We ran r²SCAN+rVV10 with HSE06 band edges on In on the Cd site in Mg2Cd2Te3Se [No. 5] (under the most favorable growth conditions for the defect) (remark: further charges may be stable) and found that its defect formation enthalpy with the Fermi energy at midgap is 0.08 eV.
We ran RPA+ on HSE06's orbitals on W diffusing interstitially in diamond-cubic germanium (q=0) (remark: At the highest saddle the closed shell isn't the lowest electronic state; If the spin changes on the way, to 2 unpaired electrons, the barrier in r2SCAN in the smaller cell could be as low as 0.76 eV; If the spin changes on the way, to 4 unpaired electrons, the barrier in r2SCAN in the smaller cell could be as low as 0.84 eV; The program warned of gap_may_close) and found that its E_mig for diffusion in three dimensions is 1.27 eV.
When AcH2I [P-3m1] is calculated with HSE06, the calculated 1L band gap is 3.65 eV.
When the N–vacancy complex (N_O–Va_Al) in alpha-alumina [No. 167] is calculated with HSE06 (remark: N_O–v_Al can rearrange into a lower defect; N_O(+4) may not be converged; v_Al(+3) can rearrange into a lower defect; the host may rearrange around v_Al(+3); v_Al can rearrange into a lower defect), the binding energy (Fermi energy at the valence band edge, isolated defects minus complex) is 4.93 eV.
When a Sc3CuS(100) slab [No. 63] (top layer Sc3CuS, then Sc3CuS) is calculated with r2SCAN, the surface energy is 1.38 J m-2.
When Al on Sn's site next to In on Sn's site in rutile SnO2 [P42/mnm] is calculated with HSE06, the total magnetization for charge state q = -1 is 1 Bohr magnetons and the total magnetization for charge state q = -2 is 0 Bohr magnetons.
We ran HSE06 on a S antisite on the Zn site in Zn3Se2S [No. 9] (position 4a, x/a = 0.02, y/b = 0.42, z/c = 0.01) and found that its (2+/+) level relative to the valence band maximum is 0.09 eV, its (2+/+) level's depth below the conduction band minimum is 2.58 eV, its (+/0) level relative to the valence band maximum is 0.49 eV, its donor ionization energy (+/0) is 2.18 eV, its acceptor ionization energy (0/-) is 1.67 eV and its (0/-) level's depth below the conduction band minimum is 1.00 eV.
We ran r²SCAN+rVV10 with HSE06 band edges on Pb on the Bi site in bismuth selenide [No. 12] (Wyckoff position 4i (0.23, 0, 0.7)) and found that its (+/-) level relative to the valence band maximum is 0.47 eV and its (+/-) level's depth below the conduction band minimum is 0.37 eV.
When a vacant Mg site in double perovskite La2MgGeO6 is calculated with DD-RSH-CAM (remark: further charges may be stable), the (4+/2+) level relative to the valence band maximum is 1.33 eV, the (4+/2+) level's depth below the conduction band minimum is 5.77 eV, the (2+/2-) level relative to the valence band maximum is 1.89 eV and the (2+/2-) level's depth below the conduction band minimum is 5.21 eV.
When F on S's site in GeS2 [P42/nmc] is calculated with r²SCAN+rVV10 with HSE06 band edges, the FWHM at room temperature of the luminescence from hole capture by a centre of charge -1 is 0.41 eV.
When a La3Mg4Zn4(001) slab [No. 71] (top layer half a layer of La, then LaZn2) is calculated with r2SCAN, the workfunction is 2.97 eV.
When a vacant Zr site in Zr3SiO8 [No. 121] (4d position, fractional coordinates 0, 0.5, 0.25, optimal growth conditions for forming this defect) is calculated with r²SCAN with HSE06 band edges (remark: further charges may be stable), the defect formation enthalpy with the Fermi energy at midgap is 2.61 eV.
We ran HSE06 on Pb on Bi's site in BaBi2O4 [C2/m] (site 4i at 0.1 0 0.81) and found that its (+/0) level relative to the valence band maximum is 0.74 eV, its donor ionization energy (+/0) is 2.98 eV, its acceptor ionization energy (0/-) is 0.95 eV and its (0/-) level's depth below the conduction band minimum is 2.77 eV.
We ran r2SCAN on the (0001) surface of Zr5ZnSb3 [P63/mcm] (ending in Zr (out of Zr2Zn) over Zr3Sb3) and found that its workfunction is 3.18 eV.
We ran r²SCAN with HSE06 band edges on Sr on the Ag site in Ag2CdSiSe2S2 [No. 5] (under the most favorable growth conditions for the defect) and found that its formation energy E_f of the defect with charge +1 for a Fermi level at the top of the valence band is 0.67 eV and its formation energy E_f of the defect with charge 0 for a Fermi level at the top of the valence band is 2.36 eV.
We ran r²SCAN+U on the (11-20) surface of Mn3CrO6 [R-3] (ending in O over Mn, from the bulk band edges) and found that its E_vac − E_VBM is 4.84 eV.
We ran r2SCAN on a CaZnSi(10-10) slab [No. 194] (top layer half a layer of Ca, then ZnSi) and found that its change in distance of the outermost Ca atoms from the slab midplane on relaxation is -0.01 angstrom.
When a SrIrGe3(001) slab [No. 107] (top layer Ir, then 2 Ge) is calculated with r2SCAN, the workfunction is 4.92 eV.
When Li on Zn's site in ilmenite-type ZnGeO3 [R-3] is calculated with r²SCAN with HSE06 band edges, the zero-phonon line (ZPL) for electron capture at q = 0 is 3.48 eV, the structural relaxation energy after a defect of charge 0 captures an electron is 1.18 eV, the mean phonon energy ħω for electron capture at q = 0 is 59 meV, the lower bound on the Huang–Rhys factor S for electron capture in charge state 0 is 19.9, the classical ΔEb for nonradiative electron capture at charge 0 is 1.13 eV and the peak photon energy emitted if electron capture by the 0 charge state is radiative is 2.31 eV.
When the (01-1) surface of K2CdCr2O8·2H2O [P-1] (ending in KH over O, from the bulk band edges) is calculated with HSE06, the electron affinity is 2.64 eV.
We ran r²SCAN+rVV10 with HSE06 band edges on a vacant Al site in GaAlSb2 [No. 160] and found that its acceptor ionization energy (0/-) is 0.03 eV, its (0/-) level's depth below the conduction band minimum is 1.02 eV, its (-/2-) level relative to the valence band maximum is 0.50 eV, its (-/2-) level's depth below the conduction band minimum is 0.55 eV, its (2-/3-) level relative to the valence band maximum is 0.71 eV and its (2-/3-) level's depth below the conduction band minimum is 0.34 eV.
We ran r2SCAN on CaMn2As2 [No. 164] and found that its formation energy per atom is -0.92 eV/atom.
We ran r²SCAN with HSE06 band edges on Sb on the Ge site in barium tetragermanate [No. 150] (position 1a, x/a = 0, y/b = 0, z/c = 0) and found that its no. of unpaired electrons for defect charge +1 is 0.00, its no. of unpaired electrons for defect charge 0 is 1 and its no. of unpaired electrons for defect charge -1 is 0.00.
When a Nb interstitial in NbSbO4 [No. 33] is calculated with r²SCAN with HSE06 band edges (remark: further charges may be stable), the no. of unpaired electrons for defect charge +5 is 0.00, the no. of unpaired electrons for defect charge 0 is 1 and the no. of unpaired electrons for defect charge -1 is 0.00.
When the (010) surface of FeNbO4 [C2/m] (ending in FeNbO4 over FeNbO4, from the bulk band edges) is calculated with r²SCAN+U, the electron affinity is 4.35 eV.
When the P–C complex (P_C–C_i) in carbon [No. 227] is calculated with r2SCAN, the binding energy (P_C• + C_i• -> (P_C–C_i)••, isolated defects minus complex) is 0.01 eV.
When Si on the B site in SrB2S4 [No. 14] (site 4e, (x, y, z) = (0.47, 0.58, 0.57), μ limit with the lowest defect E_form) is calculated with r²SCAN with HSE06 band edges, the formation energy E_f of the defect with charge +1 for a Fermi level at the top of the valence band is -0.77 eV, the formation energy E_f of the defect with charge 0 for a Fermi level at the top of the valence band is 2.10 eV and the formation energy E_f of the defect with charge -1 for a Fermi level at the top of the valence band is 4.22 eV.
When a vacant Ba site in Ba2ZnN2 [No. 139] is calculated with r²SCAN with HSE06 band edges (remark: further charges may be stable), the zero-phonon line (ZPL) for hole capture at q = +1 is 1.07 eV, the Franck–Condon shift for hole capture at charge +1 is 0.37 eV, the average phonon energy for hole capture in charge state +1 is 73 meV, the lower bound on the Huang–Rhys factor S for hole capture in charge state +1 is 5.1, the classical barrier for nonradiative hole capture in charge state +1 is 0.32 eV and the PL peak position for radiative hole capture by the +1 charge state is 0.69 eV.
We ran r2SCAN on an AlTi7N8(311) slab [No. 225] (top layer AlTi3, then 4 N) and found that its workfunction is 3.43 eV.
When N on the O site in Ba2Y(CO3)2F3 [No. 60] (8d: 0.2, 0.12, 0.86) is calculated with r²SCAN with HSE06 band edges, the spectral width of the emission at room temperature (e⁻ capture, initial q = 0) is 0.85 eV.
When a self-trapped hole in GaAlP2 [P-4m2] is calculated with r2SCAN (remark: no self-trapped carrier was found), the E_trap is 0.00 eV.
When a vacant O site in palladium selenite [No. 11] (Wyckoff 4f, x = 0.3, y = 0.54, z = 0.29) is calculated with r²SCAN+rVV10 with HSE06 band edges, the no. of unpaired electrons for defect charge 0 is 0.00 and the no. of unpaired electrons for defect charge -1 is 1.